{"compound": "F⁻-containing aqueous H₂O₂ oxidation of the Si-C bond of Si(OH)F₂-CH₃ (cluster model of a low-k dielectric organosilicate)", "system": "3 extra explicit H2O, preassociated etchant at 1 mol/L, multistep oxidation", "method": "ωB97M-V/SMD//B3LYP-D4", "remark": "this method missed its lab check", "G(reactant complex) − G(separated reactants) at 25 °C [kJ/mol]": 9.9, "activation free energy ΔG‡ from the isolated reactants to TS1 at 25 °C (H transfer with formation of the Si-O bond) [kJ/mol]": 36.8, "Gibbs free energy of the intermediate (adduct) relative to the separated reactants at 25 °C [kJ/mol]": 30.5, "relative free energy of the product complex (PC) at 25 °C, with the sum of the isolated reactants set to zero [kJ/mol]": -336.4}
{"compound": "aqueous-phase scission of the niobium–oxygen bond in NbO(OH)₂-ONbO(OH)₂ (a molecular model for Nb₂O₅) by H₂O₂ (whose oxygen–oxygen bond stays intact)", "system": "1 M etchant, 3 more waters treated explicitly, bond from the metal to the incoming group forms first", "method": "ωB97M-V/SMD//B3LYP-D4", "remark": "this method missed its lab check; includes the metal's uptake of water; the metal may hold too few waters; forms with a further bridge, which can be much lower, were left out", "G(reactant complex) − G(separated reactants) at 25 °C [kJ/mol]": -22.1, "Gibbs free energy of the second intermediate (bond intact, new non-water ligand on the metal) relative to the separated reactants at 25 °C [kJ/mol]": -25.1, "Gibbs free energy of TS3 (H transfer) relative to the separated reactants at 25 °C [kJ/mol]": -21.2}
{"compound": "Ge–O bond cleavage in Ge(OH)₃-OSiH₃ (a cluster model of SiGe oxide) by H₃PO₄ in aqueous solution", "system": "1 extra explicit H2O, 1 M etchant, associative mechanism", "method": "LC-ωPBE-D3(BJ)/SMD//B3LYP-D4", "remark": "this method missed its lab check", "G(reactant complex) − G(separated reactants) at 25 °C [kJ/mol]": 15.0, "free energy of the Ge–O bond-forming transition state TS1 relative to the isolated reactants at 25 °C [kJ/mol]": 25.8, "ΔG(INT1, adduct) at 25 °C relative to separated reactants [kJ/mol]": 17.0, "G(TS2) − G(separated reactants) for H transfer at 25 °C [kJ/mol]": 42.2, "free energy of intermediate 2 (an adduct) with respect to the isolated reactants at 25 °C [kJ/mol]": 34.4, "ΔG(separated reactants → Ge-O cleavage TS3) at 25 °C [kJ/mol]": 38.9}
{"compound": "Si-Si oxidation in Si(OH)₃-Si(GeH₃)₃ (SiGe model cluster) by H₂O₂(aq)", "system": "3 additional explicit water molecules, 1 M etchant, stepwise oxidation", "method": "ωB97M-V/SMD//B3LYP-D4", "remark": "this method missed its lab check", "G(reactant complex) − G(separated reactants) at 25 °C [kJ/mol]": 19.7, "Gibbs free energy of the intermediate (adduct) relative to the separated reactants at 25 °C [kJ/mol]": 74.0, "G(TS2) − G(separated reactants) at 25 °C (TS2: Si–O formation, Si–Si and O–O cleavage, 2 H transfers) [kJ/mol]": 98.3, "relative free energy of the product complex (PC) at 25 °C, with the sum of the isolated reactants set to zero [kJ/mol]": -505.2}